DFT results

crystal  space group  functional  magnetization M [μB per atom]
W3MoC4  P-6m2  r2SCAN  0.0
calcium tantalum oxynitride  Cc, monoclinic  r²SCAN+rVV10  0.0